Q: What does HSE06 give for BaCaHgP2 (space group P1, no. 1) (P1 order with 50% unlike pairs)?
A: The computed electronic band gap is 1.07 eV.

Task: estimate the PBEsol result for Cu2CdHfSe4 (space group I-42m, no. 121) (+1% uniaxial strain along [001]).
Answer: computed electronic band gap 0.95 eV

Task: estimate the MS2 result for Zr6CrAs2 (space group P-62m, no. 189) (at 5 GPa).
Answer: density of states N(E) averaged over approximately E_F ± 0.2 eV 0.796 states/eV per atom

Task: estimate the LDA result for SrMnIn3 (space group Pm-3m, no. 221) (+1% uniaxial strain along [001]).
Answer: total magnetic moment per atom 0.00 Bohr magnetons per atom

Q: What does rVV10 give for C14H12O8S4 (space group P-1, no. 2)?
A: The hole effective mass m_h* harmonically averaged over directions is 2.093 m_e.

Q: What does r2SCAN0 give for Ga7AlS8 (space group P3m1) (+1% biaxial strain in the (0001) plane)?
A: The computed minimum direct energy gap is 3.525 eV.

Task: estimate the sX-LDA result for Ca3Mg6BiSb2As3 (space group P31m, no. 157).
Answer: computed electronic band gap 1.08 eV

Q: What does HSE06 give for Rb3NbO4 (space group I-42m, no. 121) (+4.5% biaxial strain in the (100) plane)?
A: The computed minimum direct energy gap is 4.576 eV, the E_strained − E_unstrained is 10.53 meV per atom and the mean in-plane stress (negative in compression) is 1.540 GPa.

Q: What does LDA+U give for Ca2CuInO3S (space group P4/nmm, no. 129)?
A: The computed minimum direct energy gap is 0.940 eV.

Task: estimate the PBEsol result for MoCr2C (space group Cmcm).
Answer: computed electronic band gap 0.00 eV

Q: What does PBEsol give for Ca4Ag3Ge (space group R-3m) (+1.6% uniaxial strain along [11-20], other dimensions held)?
A: The density of states N(E) averaged over approximately E_F ± 0.2 eV is 0.431 states/eV per atom, the E_strained − E_unstrained is 1.431 meV per atom and the σ (uniaxial, tension positive) is 1.276 GPa.

Q: What does r²SCAN give for Ba2C2Br (space group C2/c, no. 15)?
A: The Br-site bond length averaged over the 6 nearest neighbours is 3.460 angstrom.

Task: estimate the r²SCAN result for ZnCdGe2P2As2 (space group C2, no. 5) (+4.5% shear strain between [010] and [100]).
Answer: hole effective mass m_h* harmonically averaged over directions 0.153 m_e, E_strained − E_unstrained 7.787 meV per atom and shear component of the stress tensor 2.457 GPa

Task: estimate the r2SCAN+D3(BJ) result for C14H6Br2O2 (space group P-1, no. 2) (at 4 GPa).
Answer: computed minimum direct energy gap 1.197 eV

Q: What does HSE12 give for YZrSbO6 (space group P-31c, no. 163)?
A: The computed electronic band gap is 6.00 eV.

Q: What does r2SCAN+D3(BJ) give for Al4Se3S (space group P3m1)?
A: The volume is 24.0 Å³/atom.

Task: estimate the r²SCAN result for La2Ir3RhGe4 (space group P-4m2).
Answer: E_f -0.92 eV per atom

Q: What does PBEsol give for NbPt5Zn2 (space group I4/mmm, no. 139) (-1% biaxial strain in the (001) plane)?
A: The density of states N(E) averaged over approximately E_F ± 0.2 eV is 0.404 states/eV per atom, the E_strained − E_unstrained is 2.514 meV per atom and the mean in-plane stress (negative in compression) is -2.854 GPa.

Task: estimate the PBEsol+D3(BJ) result for Ga3PAsSb (space group P3m1, no. 156) (on the lattice of Al3PAsSb).
Answer: computed electronic band gap 0.00 eV

Task: estimate the HSE06 result for AuNi2Sn3 (space group P63/mmc, no. 194).
Answer: density of states N(E) averaged over approximately E_F ± 0.4 eV 0.327 states/eV per atom

Task: estimate the rMGGAC result for YGaSiGe (space group P4/mmm, no. 123).
Answer: density of states N(E) averaged over approximately E_F ± 0.2 eV 0.379 states/eV per atom

Q: What does MEAM (force field) give for Mn2CoFe3 (space group Cmmm, no. 65)?
A: The volume is 11.8 Å³/atom.

Q: What does HSE06 give for ZnGa2S4 (zinc gallium sulfide) (space group Fd-3m, no. 227)?
A: The effective mass of electrons is 0.39 m_e.

Task: estimate the PET-OMat-S (machine-learned potential) result for Mo2IrPt5 (space group Amm2) (+2% biaxial strain in the (001) plane).
Answer: volume 15.7 Å³/atom